According to r2SCAN meta-GGA, M-YTaO4 in C2/c has a hole eff. mass (directional harmonic avg.) of 1.863 m₀. At the PBE+D3(BJ) level, Ga3Al3As5P in Cm shows a hole eff. mass (directional harmonic avg.) of 0.181 m₀. At the rVV10 level, SnZnSSe in R3m shows a hole eff. mass (directional harmonic avg.) of 0.391 m₀. At the PBE+D3(BJ) level, a free-standing 2D crystal of monoclinic Bi2Sb2SeSTe4 in Cm (1 monolayer) shows a hole eff. mass (directional harmonic avg.) of 0.423 m₀.